First-principles data

According to r²SCAN, monoclinic Ti6C5(131) (space group No. 12) (Ti6C5 termination above Ti6C5) has a surface formation energy of 1.99 J/m².
At the HSE level, orthorhombic Ca5Al6O14(010) (space group No. 36) (2 O (out of CaO2) termination above half a layer of Al2O2, Ca (out of CaO2) and 2 O, from the bulk band edges) shows an ionization potential (IP) of 7.40 eV.
At the r²SCAN+rVV10 level, tetragonal MnFeTe2 (space group No. 115) shows a size of the spin moment per manganese atom with spin-orbit interaction included of 3.98 Bohr magnetons and a size of the spin moment per iron atom with spin-orbit interaction included of 3.21 Bohr magnetons.
According to r²SCAN with HSE06 band edges, a lithium vacancy defect in rhombohedral Li4Ta3NbO12 (space group No. 146) (site 3a: 0 0 0.5) has a no. of unpaired electrons for defect charge +1 of 0.00, a no. of unpaired electrons for defect charge 0 of 1 and a no. of unpaired electrons for defect charge -1 of 0.00.
According to r²SCAN, the (10-11) surface of Sr2RuIrO6 (space group R-3) (ending in O over SrO, O and Ru and, on the other side, ending in Ir over O) has an average surface energy of 1.52 J/m² and a mean surface stress (fxx + fyy)/2 (tension positive) of -2.3 N/m.
According to HSE, P on Si's site in CaTiSiO5 (space group C2/c) (remark: further charges may be stable) has an ε(0/+1) − Ev of 4.11 eV and an Ec − ε(0/+1) of 0.58 eV.
At the r²SCAN+U level, a chemically disordered alloy of Ba5V1.25Cr3.75O14 (space group No. 12) (remark: The cell didn't keep the structure that is given, since the atoms of one kind of site moved 0.09 Å together, so its values are those of a distorted form) shows a mean V–O bond distance in the given structure of 1.89 Å and a mean Cr–O bond distance in the given structure of 1.93 Å.
According to r²SCAN with HSE06 band edges, a nitrogen vacancy defect in monoclinic LiN3 (space group No. 12) (2d site at (0, 0.5, 0.5)) has a no. of unpaired electrons for defect charge +1 of 0.00, a no. of unpaired electrons for defect charge 0 of 1 and a no. of unpaired electrons for defect charge -1 of 2.